amorphous form of ZrF₄, reaction Zr* + 4 F* + Al(CH3)3(g) → Zr vacancy + ZrF3(CH3)(g) + AlF(CH3)2(g) at a top Zr atom (originally bonded to 6 F), 1.39 nm² supercell / RPBE//r2SCAN+rVV10 (remark: r2SCAN+rVV10 missed its lab check on which materials etch; one site of one small amorphous model) / ΔE_overall per atom removed 1.60 eV
wurtzite ZnO with Mg on 66.7% of the cation sites, (0001) film at -3% biaxial strain, one quasi-random Mg32Zn16O48 cell, single domain / PBEsol (remark: the same calculation in r2SCAN+rVV10 missed its lab check) / piezoelectric modulus d33,f of a laterally clamped film along the surface normal 4.88 pm/V
layered hexagonal AlN (layers constrained to be planar) co-doped with 8.33% Mg on the cation sublattice and 8.33% O on the anion sublattice, stress-free, Al₄₄Mg₄N₄₄O₄ SQS supercell, one configuration / HSE06 on r2SCAN+rVV10 geometries (remark: this method missed its lab check) / calculated band gap (counting any defect levels) 4.51 eV
incorporated water (one molecule, as H2O or two hydroxyls) in amorphous In-Ga-Zn-O with [In]:[Ga]:[Zn] = 3:1:1, at a site beside a void where it rests at charge 0 as two hydroxyls, with O bonded to Zn at 2.05 Å, In at 2.10 Å, In at 2.53 Å, and O bonded to In at 2.19 Å, In at 2.22 Å, In at 2.33 Å / DD-PBE0 (remark: a learned potential made the glass; not checked against measurements, and a related check on crystals missed; one site in one model) / reaction energy for dissociation of the molecule into two hydroxyls -0.59 eV